Calculated properties

ordered ZnSn$_{0.5}$Si$_{0.5}$P$_2$ (I-4) by PBEsol => m$_e$* 0.39 m₀
CdB$_2$O$_4$ (I4/m), -1.2% uniaxial strain along [001] by GLLB-SC => m$_e$* 0.66 m₀
C$_7$H$_6$P$_2$ (P2$_1$) by HSE06+D3 (remark: doubtful) => m$_e$* 2.94 m₀
GeF$_4$ (C2/c) by vdW-DF-cx => m$_e$* 0.91 m₀
As2S3 (Pnma), on the lattice of As2Se3 by r2SCAN+rVV10 => m$_e$* 0.36 m₀
Ca$_4$H$_6$BrCl (C2/m), +3% uniaxial strain along [010], other dimensions held by MS0 (remark: doubtful) => m$_e$* 0.70 m₀
TlGaTe$_2$ (Ama2), on the lattice of CsGaTe2 by r2SCAN => m$_e$* 0.54 m₀
Cs$_2$PdSe$_2$ (Immm) by r2SCAN => m$_e$* 1.00 m₀
Mg3CdZn3O7 (R3m), +1.2% biaxial strain in the (0001) plane by PBEsol => m$_e$* 0.20 m₀
CuHgAlTe$_3$ (Cm) by TASK (remark: doubtful) => m$_e$* 0.12 m₀
C$_{10}$H$_4$Cl$_5$NO$_2$S (P-1), -1% uniaxial strain along [001] by rVV10 => m$_e$* 4.38 m₀
Ca2AuO2Cl (R-3m), +1% biaxial strain in the (0001) plane by HSE06 => m$_e$* 0.53 m₀